Computed values

TcAlSi (P4/nmm) / r2SCAN+rVV10 / electron band mass: 0.62 m_e